Calculated properties

At the AM05 level, La₆C₂InSb (space group Fm3̄m) shows a V/N of 27 A^3/atom.

At the r2SCAN+rVV10 level, Ru₈W (space group I4/mmm) shows a DOS near EF (about ±0.2 eV) of 1.065 states/eV per atom.

At the LAK level, CrSi (space group P2₁3) (+3% biaxial strain in the (111) plane, other dimensions held) (remark: doubtful: the average over energy may be far from the value at the Fermi level itself, and can even change the other way) shows a DOS near EF (about ±0.2 eV) of 0.967 states/eV per atom.

According to DFT-PBEsol, In₂B₂Al₃Sb₇ (space group R3m) has a V/N of 27 A^3/atom.

At the DFT-PBEsol level, Pt5Al7 (space group Amm2) shows a density of 10.79 g/cm^3, a mean NN distance of 2.544 Å, a unit-cell edge length a of 3.828 Å, a cell length b of 5.712 Å, a lattice parameter c of 16.39 Å and an average distance from the Pt site to its 12 nearest neighbors of 2.783 Å.

At the LAK level, AlIn₂N₃ (space group P3m1) shows a hole effective mass mh* harmonically averaged over directions of 0.430 m_0.

At the DFT-PBEsol level, Hf2TaPtSi4 (space group Pmm2) shows a theoretical band gap of 0.0 eV.

At the MS2 level, VBAsO (space group P4/nmm) shows a total magnetic moment per atom of 0.7 μ_B/atom.

At the DFT-r2SCAN level, HgCd₅S₅Te (space group P3m1) shows a V/N of 27 A^3/atom.

According to CHGNet 0.3.0 (machine-learned potential), Ag2GeTe3 (space group Cmc21) (-4.5% biaxial strain in the (100) plane, other dimensions held) (remark: doubtful: it relaxed to a cell whose proportions differ from the given one's by over 8%) has a total energy per atom referenced to zero strain of 13.97 meV/atom and an average in-plane normal stress (+ tensile, − compressive) of -1.233 GPa.

According to DFT-HSE06, SrHOF (space group P6₃mc) (+1.5% shear strain between [1-100] and [11-20]) has a mean NN distance of 1.722 Å, a min. Sr–1NN distance of 2.465 Å and a d_max from Sr to its first coordination shell of 3.170 Å.

At the SG4 level, ordered Ta₀.₂₅Nb₀.₇₅B (space group Pm3̄m) shows a V/N of 12 A^3/atom.